DFT results

K₂SrPuF₈ in I-4m2 | r2SCAN shifted to the HSE06 gap | long-wavelength refractive index 1.49 | high-frequency dielectric constant ε_∞ 2.21 | refractive index n (λ = 589 nm) 1.50 | optical birefringence (λ → ∞) 0.006 | optical anisotropy Δn (589 nm) 0.007 | V_d 74
YZr₂N₃ in I4/mmm | r2SCAN | per-atom electron population of the occupied Y(4d) states 1.6 | normalized first moment of the occupied Y 4d projected density of states about E_F -4.11 eV | per-atom electron population of the occupied Zr(4d) states 2.4 | normalized first moment of the occupied Zr 4d projected density of states about E_F -4.07 eV | per-atom electron population of the occupied N(2p) states 4.1 | normalized first moment of the occupied N 2p projected density of states about E_F -4.67 eV
CdMn3Br8 in R-3m | r2SCAN+U+rVV10 | largest on-site spin moment (sphere-integrated) 4.57 Bohr magnetons
ZrTiRh4Zn2 in P4/mmm | r2SCAN | Zr 4d projected DOS at the Fermi level (states/eV per Zr atom) 0.19 | Ti 3d projected DOS at the Fermi level (states/eV per Ti atom) 0.28 | Rh 4d projected DOS at the Fermi level (states/eV per Rh atom) 0.12 | Zn 3d projected DOS at the Fermi level (states/eV per Zn atom) 0.003